Calculated properties

formula  space group  system  method  computed E_gap [eV]  experiment
Bf-titanium monoboride  -  -  PBEsol+DMFT  0.00  TiB (Pnma): band gap 0 eV (a metal, no gap)
AlAu2  -  (110)-oriented film, roughly 8 angstroms thick  LDA  0.00  -
Sc4Zr  I4/m  (110) surface, 15.2 Å film  r2SCAN+SOC  0.00  -
Ba4As2O(100) slab  I4mm  10.1 Å thick layer  r²SCAN  0.74  -